First-principles data

formula  symmetry  system  theory  remark  result
TaLi2O2  P-3m1, #164  -  DFT-PBEsol  -  density of states within about 0.4 eV of the Fermi energy 0.165 states/eV per atom
L10 CoNi  P4/mmm  Fe substituting for Ni, 25% Fe  DFT (LDA)  -  density of states within about 0.4 eV of the Fermi energy 1.099 states/eV per atom; spin polarization near the Fermi level -54.73 %; net μ_spin per cell 10.85 μ_B; largest single-site spin moment (m_max) 2.421 μ_B
VHfO4  -  two-dimensional (2D) nanosheet  RPBE  doubtful  density of states within about 0.4 eV of the Fermi energy 0.428 states/eV per atom; spin polarization near the Fermi level 99.66 %
VZrB4  Immm, #71  -  DFT-PBEsol  -  density of states within about 0.4 eV of the Fermi energy 0.341 states/eV per atom; ħω_p (directional average) 5.159 eV; ⟨ρλ⟩ (orientational average) 9.966 10⁻¹⁶ Ω m²; alloy formation enthalpy from the P6/mmm parent compounds ZrB2 and VB2 104.2 meV/atom
Zr3Hf2N5  C2/m, #12  -  DFT-PBEsol  -  density of states within about 0.4 eV of the Fermi energy 0.325 states/eV per atom
AuLiAsCl  Pmmn, #59  -  DFT-r2SCAN  -  density of states within about 0.4 eV of the Fermi energy 0.192 states/eV per atom
Nb3Se2S4  P1  -  PBE+D3(BJ)  doubtful  density of states within about 0.4 eV of the Fermi energy 0.691 states/eV per atom
SnGe3  P3m1, #156  -  DFT-PBEsol  -  density of states within about 0.4 eV of the Fermi energy 0.119 states/eV per atom
strontium disilicide  R-3m, #166  neutral V_Sr, simulation box of 36 atoms  DFT-PBE  -  density of states within about 0.4 eV of the Fermi energy 0.205 states/eV per atom
fluorite-type scandium dihydride  -  O_H, 12.5% O substitution  SCAN  -  density of states within about 0.4 eV of the Fermi energy 0.303 states/eV per atom
TiLaGe2  Cmcm, #63  -  DFT-r2SCAN  -  density of states within about 0.4 eV of the Fermi energy 0.608 states/eV per atom
PtZrTa2Se8  C2, #5  -  DFT-r2SCAN  -  density of states within about 0.4 eV of the Fermi energy 0.503 states/eV per atom
Ga5N2P2As  R3m, #160  -  DFT (LDA)  -  density of states within about 0.4 eV of the Fermi energy 0.067 states/eV per atom
HfZrS3O  Amm2  F substituting for O, 1 in 4  WC  -  density of states within about 0.4 eV of the Fermi energy 0.133 states/eV per atom
omega-phase zirconium  -  -  PW91  -  density of states within about 0.4 eV of the Fermi energy 1.030 states/eV per atom
TiGeSi  Fdd2, #43  Al_Si, 1 out of 12  DFT-PBEsol  -  density of states within about 0.4 eV of the Fermi energy 0.384 states/eV per atom
Ge5Si2C5  Pm  neutral C vacancy (site 5 of 5), 24-atom cell  SCAN  -  density of states within about 0.4 eV of the Fermi energy 0.141 states/eV per atom
Al4CuIr  R-3m, #166  -  DFT-PBE  -  density of states within about 0.4 eV of the Fermi energy 0.367 states/eV per atom
CuVSSe  Pmm2  Cd substituting for V, 12.5% Cd  PW91  -  density of states within about 0.4 eV of the Fermi energy 0.386 states/eV per atom; spin polarization near the Fermi level 98.54 %; net μ_spin per cell 13 μ_B; largest single-site spin moment (m_max) 1.990 μ_B
HfTi3CN3  R3m, #160  neutral V_N (site 3 of 3), simulation box of 32 atoms  optB88-vdW  -  density of states within about 0.4 eV of the Fermi energy 0.381 states/eV per atom
Ti3S5Se  P3m1, #156  -  GFN1-xTB (tight binding)  doubtful: it relaxed to a cell whose proportions differ from the given one's by over 8%  density of states within about 0.4 eV of the Fermi energy 0.663 states/eV per atom
TiMoS4  P-6m2  -  r²SCAN+D3(BJ)  -  density of states within about 0.4 eV of the Fermi energy 0.172 states/eV per atom
MoGeSi  I4mm, #107  -  DFT-PBE  -  density of states within about 0.4 eV of the Fermi energy 0.173 states/eV per atom
beta-molybdenum diboride  -  neutral H_i, simulation box of 24 atoms  DFT-PBE  -  density of states within about 0.4 eV of the Fermi energy 0.276 states/eV per atom